DFT results

gas-phase dissociative ionization e⁻ + GaMe2(NH2) → GaMe2 + NH2⁺ + 2 e⁻; B2GP-PLYP-D3(BJ)//ωB97X-D3(BJ) (remark: not checked against measurements); thermochemical threshold energy at 0 K: 15.07 eV